Within MACE-MPA-0 (machine-learned potential), LiCaCu₄ (space group Cmmm) is found to have a softest optical mode frequency at q = 0 (negative if unstable) of 87.43 cm^-1.